Simulation summary

According to HSE06-D3(BJ)//r2SCAN+rVV10, the reaction SiH3CH3(g) → SiH3* + CH3* (dissociative adsorption) at neighbouring atoms of two dimers in one row (bare Si and bare Si) on otherwise H-terminated Si(001)-(2×1) (2.36 nm² cell) (remark: not checked against measurements) has a pre-reaction adsorption energy, negative when bound of -0.44 eV and an energy change on going from the separated reactants to the product of -2.67 eV.